Simulation summary

RhCl* on Cl-precovered Rh(111), 6.0 Cl nm⁻², supercell area of 1.01 nm² / r2SCAN+rVV10//rev-vdW-DF2 (remark: the same calculation in rev-vdW-DF2 missed its lab check on clean surfaces; an adsorbed state may be short-lived; the slab's lower magnetic state isn't used) / formation energy (against Rh(s), HCl(g) and H2(g)): 1.07 eV / change in adsorption energy from the clean surface (positive if weaker): 0.97 eV
adsorbed CH$_{2}$CN on Al/Co-terminated CoAl(110) / rev-vdW-DF2 (remark: this method missed its lab check) / formation energy (against CH4(g), NH3(g) and H2(g)): 2.37 eV
O vacancy in the near-interface region of crystalline monoclinic HfO$_{2}$(001) on amorphous SiO$_{2}$, 4.8 Å into the amorphous SiO2 from interface 1, at a site bonded to 2 Si, Fermi level at the VBM of monoclinic HfO2, against O2 molecules / HSE (remark: one site in one model; not checked against measurements) / formation energy (charge +2): 2.53 eV / formation energy (charge +1): 4.36 eV / formation energy (charge 0): 5.51 eV
CH3C(CH3)NC(CH3)N adsorbed on Al/Ni-terminated NiAl(110) / optB88-vdW//rev-vdW-DF2 (remark: the same calculation in rev-vdW-DF2 missed its lab check) / formation energy (against CH4(g), NH3(g) and H2(g)): 4.27 eV
O_i in a-Ga$_{2}$O$_{3}$, at a site where it rests at charge 0 as a peroxide ion, with O bonded to Ga at 2.14 Å, Ga at 2.16 Å, and O bonded to Ga at 1.84 Å, Fermi level at the conduction band minimum, against ½O2 / HSE (remark: a learned potential made the glass; not checked against measurements, and a related check on crystals missed; one site in one model) / formation energy (charge 0): 0.54 eV / formation energy (charge -2): -2.85 eV
CH$_{2}$C(CH)CH$_{2}$ on the Al-terminated (100) surface of RuAl / optB88-vdW//rev-vdW-DF2 (remark: the same calculation in rev-vdW-DF2 missed its lab check) / formation energy (against CH4(g) and H2(g)): 3.36 eV
low-density amorphous InGaZnO$_{4}$ (5.24 g/cm³) with one O atom replaced by N, O site originally coordinated by two Ga (1.84, 1.84 Å) and one Zn (2.04 Å), Fermi level at the CBM, referenced to ½N$_{2}$ and ½O$_{2}$ / DD-PBE0 (remark: a learned potential made the glass; not checked against measurements, and a related check on crystals missed; a single hole may be bound too weakly; one site in one model) / formation energy (charge 0): 4.43 eV
CHCHCCHCH adsorbed on Si-terminated PtSi(011) (axes b < a < c) / optB88-vdW//rev-vdW-DF2 (remark: the same calculation in rev-vdW-DF2 missed its lab check) / formation energy (against CH4(g) and H2(g)): 5.67 eV
CH$_{3}$CHC bound to the Si-terminated (210) face of TiSi (unit cell with b < c < a) / rev-vdW-DF2 (remark: this method missed its lab check) / formation energy (against CH4(g) and H2(g)): 2.68 eV
substitutional Cl at the O site in a-InGaZnO with In:Ga:Zn = 3:2:1, O site originally coordinated by Ga (1.97 Å) and three In (2.12, 2.19, 2.22 Å), E$_{F}$ at the CBM, referenced to ½Cl$_{2}$ and ½O$_{2}$ / r²SCAN (remark: a learned potential made the glass; not checked against measurements; one site in one model) / formation energy (charge +1): 1.87 eV / formation energy (charge -1): 4.50 eV
interstitial H atom in the vicinity of the a-HfO$_{2}$/a-InGaZnO$_{4}$ interface, host a-HfO$_{2}$, depth from interface 1: 1.3 Å, bonded neighbors: 1 O at q = +1, 2 Hf at q = -1, Fermi level: VBM of a-InGaZnO$_{4}$, reservoir: H$_{2}$ molecules / HSE (remark: one site in one model; includes a wider rearrangement of the stack; its depth differs with its charge; not checked against measurements) / formation energy (charge -1): 4.20 eV
CH$_{3}$C(O)CHC(CH$_{2}$)O* on Pt(111) / optB88-vdW//rev-vdW-DF2 (remark: the same calculation in rev-vdW-DF2 missed its lab check) / formation energy (against CH4(g), H2O(g) and H2(g)): 4.93 eV
interstitial Cl in amorphous In-Ga-Zn oxide (In:Ga:Zn = 2:3:1), at a site where it rests at charge -1 as a chloride ion, with Cl bonded to In at 2.62 Å, Ga at 2.66 Å, In at 2.69 Å, In at 2.72 Å, Fermi level at the conduction band minimum, against ½Cl2 / HISS (remark: a learned potential made the glass; not checked against measurements; one site in one model) / formation energy (charge -1): -1.45 eV
an O vacancy in amorphous In-Ga-Zn oxide (In:Ga:Zn = 3:1:2), mean over sites, Fermi level at the conduction band minimum, against ½O2 / HSE (remark: a learned potential made the glass; not checked against measurements) / formation energy (charge +2): 2.59 eV
O interstitial in 1:2:1 (In:Ga:Zn) amorphous In-Ga-Zn oxide, at a site where it rests at charge 0 as a peroxide ion, with O bonded to Ga at 1.89 Å, Zn at 2.09 Å, and O bonded to Zn at 2.03 Å, In at 2.16 Å, Fermi level at the conduction band minimum, against ½O2 / HSE (remark: a learned potential made the glass; not checked against measurements, and a related check on crystals missed; one site in one model) / formation energy (charge 0): 0.85 eV / formation energy (charge -2): -1.39 eV
CH$_{3}$CH(CH$_{3}$)O* on Ir(111) / RPBE//rev-vdW-DF2 (remark: the same calculation in rev-vdW-DF2 missed its lab check) / formation energy (against CH4(g), H2O(g) and H2(g)): 3.33 eV
Sc(Me-amd) adsorbed on Sc/Si-terminated ScSi(010) (axes c < a < b), Me-amd: N,N'-dimethylacetamidinate / rev-vdW-DF2 (remark: this method missed its lab check; the program warned about an electronic state) / formation energy (against Sc(s), CH4(g), NH3(g) and H2(g)): 2.38 eV
atomic C adsorbed on Si-terminated C54-TiSi2(111) precovered with 13.2 Si per nm², 1.36 nm² cell / r2SCAN+rVV10//rev-vdW-DF2 (remark: the same calculation in rev-vdW-DF2 missed its lab check on clean surfaces; the search may have missed a lower arrangement of the layer) / formation energy (against CH4(g) and H2(g)): 1.52 eV
CH$_{3}$C(C)CH/ε-TaN(10$\bar{1}$1) (N-terminated surface) / r2SCAN+rVV10//rev-vdW-DF2 (remark: the same calculation in rev-vdW-DF2 missed its lab check) / formation energy (against CH4(g) and H2(g)): 3.58 eV
near-interfacial interstitial H in a stack of nitrided SiO$_{2}$ on the polar faces of 4H-SiC, 4.9 Å into the 4H-SiC from interface 1, the Si face, (0001), of 4H-SiC against nitrided SiO2, bonded to 1 C + 1 Si at charge +1, bonded to 2 Si at charge -1, Fermi level at the VBM of 4H-SiC, against H2 molecules / HSE (remark: one site in one model; its depth differs with its charge; not checked against measurements) / formation energy (charge -1): 4.14 eV
CHOH adsorbed on the Si-terminated (112) surface of tetragonal WSi$_{2}$ / rev-vdW-DF2 (remark: this method missed its lab check; the surface itself rearranges) / formation energy (against CH4(g), H2O(g) and H2(g)): 1.29 eV
SiCl adsorbed on Si-terminated tetragonal MoSi2(112) / rev-vdW-DF2 (remark: this method missed its lab check; the surface itself rearranges) / formation energy (against SiH4(g), HCl(g) and H2(g)): -1.10 eV
RuO(Me-amd) adsorbed on Ru(10-15), Me-amd: N,N'-dimethylacetamidinate / optB88-vdW//rev-vdW-DF2 (remark: the same calculation in rev-vdW-DF2 missed its lab check) / formation energy (against Ru(s), CH4(g), NH3(g), H2O(g) and H2(g)): 1.80 eV
an O vacancy near the interface of amorphous Al2O3 on amorphous In3GaZn2O8, 6.7 Å into the amorphous In3GaZn2O8 from interface 2, at a site bonded to 4 In, Fermi level at the VBM of amorphous In3GaZn2O8, against O2 molecules / r²SCAN (remark: one site in one model; not checked against measurements) / formation energy (charge 0): 2.91 eV
SiI on Ni-terminated δ-Ni$_{2}$Si(100), indexed with b < a < c / RPBE//rev-vdW-DF2 (remark: the same calculation in rev-vdW-DF2 missed its lab check; a bond is so stretched that an adsorbate may be little more than its pieces) / formation energy (against SiH4(g), HI(g) and H2(g)): -1.35 eV
CH$_{3}$C(CH$_{3}$)NCCH$_{3}$ on the Si-terminated (111) surface of CoSi$_{2}$ / rev-vdW-DF2 (remark: this method missed its lab check) / formation energy (against CH4(g), NH3(g) and H2(g)): 4.17 eV
N atom adsorbed on Mo(110) at an O precoverage of 10.7 nm⁻², supercell area of 1.12 nm² / r2SCAN+rVV10//rev-vdW-DF2 (remark: the same calculation in rev-vdW-DF2 missed its lab check on clean surfaces; the layer rearranges into a higher form than its reference, and a lower one may exist; the layer has a lower arrangement that the search missed) / formation energy (against NH3(g) and H2(g)): -0.74 eV / change in adsorption energy from the clean surface (positive if weaker): 0.22 eV
self-trapped hole center in the peroxide configuration (q = +2) in amorphous In-Ga-Zn oxide (2:1:3 cation ratio), on atoms within a few Å of an O site at the top of the valence band, originally bonded to Zn at 1.93 Å, Zn at 1.95 Å, Zn at 2.00 Å, In at 2.52 Å, Fermi level at the conduction band minimum, against the perfect film / DD-PBE0 (remark: a learned potential made the glass; not checked against measurements, and a related check on crystals missed; one site in one model) / formation energy (charge +2): 3.42 eV
interstitial O atom in the vicinity of the a-HfO$_{2}$/a-In$_{3}$GaZn$_{2}$O$_{8}$ interface, 0.9 Å into the amorphous HfO2 from interface 1, bonded to 2 Hf + 1 O at charge +1, bonded to 1 Hf + 1 In + 1 Zn at charge -2, Fermi level at the VBM of amorphous In3GaZn2O8, against O2 molecules / HSE (remark: one site in one model; not checked against measurements) / formation energy (charge +1): -0.40 eV / formation energy (charge 0): 0.71 eV / formation energy (charge -1): 2.69 eV / formation energy (charge -2): 3.90 eV
molecular N$_{2}$ interstitial defect in amorphous InZnO (In/Zn = 1/1), mean over positions adjacent to cavities, electron chemical potential at the CBM, measured from N$_{2}$ gas / DD-PBE0 (remark: a learned potential made the glass; not checked against measurements; without dispersion) / formation energy (charge 0): 1.75 eV
MoCp2 adsorbed on Si-terminated Mo3Si(110) / RPBE//rev-vdW-DF2 (remark: the same calculation in rev-vdW-DF2 missed its lab check) / formation energy (against Mo(s), CH4(g) and H2(g)): 13.53 eV
adsorbed cyclo[CH(Si)CHCHCHCH] on the Si-terminated NiSi$_{2}$(111) surface / r2SCAN+rVV10//rev-vdW-DF2 (remark: the same calculation in rev-vdW-DF2 missed its lab check) / formation energy (against SiH4(g), CH4(g) and H2(g)): 5.93 eV